formula; symmetry; system; functional; result
V7Cu; I4/mmm; -; optB86b-vdW; theoretical band gap 0.00 eV
hexagonal Hf₃V₃GeSi₂; No. 189; -; DFT (PBEsol); "elastic constant C13 136.4 GPa; elastic constant C33 218.9 GPa; elastic constant C44 120.2 GPa; largest spin moment on one atom 0.462 μB; Poisson's ratio (Hill average) 0.287; longitudinal speed of sound in a polycrystal 5.436 km/s"
monoclinic MoAu₅; No. 10; +1.6% biaxial strain in the (001) plane; DFT-LDA; net magnetic moment 0.00 μB per atom
Pd4NiCuGa2; P4/mmm; -; PET-OMat-S (machine-learned potential); volume 14.0 Å³ per atom